Calculated properties

r2SCAN gives Au substituting for Pt in Hf2PtNiSi2 (R3m) (1 in 4) a substitutional energy of 2.29 eV.